r2SCAN+rVV10 run on AlN(10-10) with each topmost Al capped by one OH and each topmost N by one H, etch step *Al + *OH + HF(g) + NH3(g) → *Al-F + H2O(g) + NH3(g) (HF turning OH into H2O, with NH3 as the proton's relay), 0.93 nm² surface cell (remark: the saddle covers only a later part of the step; the surface is metastable, as it has a lower form) finished: Al-F distance at the transition state (a bond that the reaction forms) = 2.72 Å, N-H distance at the transition state (a bond that the reaction forms) = 1.17 Å, O-H distance at the transition state (a bond that the reaction forms) = 2.35 Å, fluorine–hydrogen separation in the transition state for the bond that breaks = 1.25 Å, nitrogen–hydrogen separation in the transition state for the bond that breaks = 1.02 Å, oxygen–aluminum separation in the transition state for the bond that breaks = 1.75 Å